{"compound": "Ta3Nb2Mo", "space_group": "P21/m", "method": "r2SCAN meta-GGA", "resistivity–mean free path product along the worst axis [×10⁻¹⁶ Ω m²]": 9.80}
{"compound": "MnBi2Tl3Se6", "space_group": "No. 12", "method": "r²SCAN+rVV10", "resistivity–mean free path product along the worst axis [×10⁻¹⁶ Ω m²]": 58.0, "current spin polarization [%]": 78}
{"compound": "CaSr2SiO", "space_group": "No. 123", "method": "r2SCAN meta-GGA", "Sr 4d partial density of states at the Fermi level per eV per Sr atom": 0.009, "Ca 3d partial density of states at the Fermi level per eV per Ca atom": 0.010, "Si 3p partial density of states at the Fermi level per eV per Si atom": 0.014, "O 2p partial density of states at the Fermi level per eV per O atom": 0.00}
{"compound": "SrMg6Ge2", "space_group": "P4/mmm", "method": "r2SCAN meta-GGA", "stiffness coefficient c11 [GPa]": 93.4, "stiffness coefficient c12 [GPa]": 17.6, "stiffness coefficient c13 [GPa]": 25.8, "stiffness coefficient c33 [GPa]": 81.2, "stiffness coefficient c44 [GPa]": 31.1, "stiffness coefficient c66 [GPa]": 35.8}
{"compound": "Cu6AuZn2", "space_group": "C2/m", "method": "r2SCAN meta-GGA", "CIE L*": 89, "colour parameter a*": 5, "b* coordinate in CIELAB colour space": 23, "CIELAB chroma C*": 24}
{"compound": "AuPd3Y2Si4", "space_group": "No. 115", "method": "r2SCAN meta-GGA", "stiffness coefficient c11 [GPa]": 209, "stiffness coefficient c12 [GPa]": 73.9, "stiffness coefficient c13 [GPa]": 117, "stiffness coefficient c33 [GPa]": 225, "stiffness coefficient c44 [GPa]": 69.1, "stiffness coefficient c66 [GPa]": 46.2}
{"compound": "Ag5Rh2Ba12", "space_group": "No. 12", "method": "r2SCAN meta-GGA", "electric field gradient Vzz at Rh [×10²¹ V/m²]": 3.07, "Rh quadrupolar asymmetry parameter ηQ": 0.79}
{"compound": "PdAgBaF6", "space_group": "No. 1", "method": "r²SCAN shifted to the HSE06 gap", "refractive index at 589 nm for light polarized at 26° to a": 1.82, "n (λ = 589 nm, E at 33° to b)": 1.88, "principal refractive index at 589 nm (axis inclined 20° to c)": 1.90}
{"compound": "V4Y3PrO16", "space_group": "No. 21", "method": "r2SCAN meta-GGA", "conduction-band density-of-states effective mass [m0]": 1.2, "conduction band effective density of states Nc at room temperature [cm^-3]": 3.3e+19, "energy difference between the first and second conduction bands [eV]": 0.35, "mh* [m0]": 4.8, "density-of-states mass md* for holes [m0]": 6.4, "NV (300 K) [cm^-3]": 4.1e+20}
{"compound": "Hf6Fe5Cu", "space_group": "Immm", "method": "r2SCAN meta-GGA", "atomic volume [Å³ per atom]": 15.7}
{"compound": "RhPtCa2O6", "space_group": "No. 12", "method": "r2SCAN meta-GGA", "conduction-band density-of-states effective mass [m0]": 14, "conduction band effective density of states Nc at room temperature [cm^-3]": 1.3e+21, "energy separation to the next conduction band of the same spin [eV]": 1.31, "mh* [m0]": 4.5, "density-of-states mass md* for holes [m0]": 4.9, "NV (300 K) [cm^-3]": 2.7e+20}
{"compound": "monoclinic Al2Nd4O9", "method": "r2SCAN meta-GGA", "Nd 5d electron count per atom (filled states)": 1.2, "Nd 5d-band center vs. VBM (occupied states) [eV]": -1.95, "Al 3p electron count per atom (filled states)": 0.7, "Al 3p-band center vs. VBM (occupied states) [eV]": -2.64, "O 2p electron count per atom (filled states)": 5.0, "O 2p-band center vs. VBM (occupied states) [eV]": -1.51}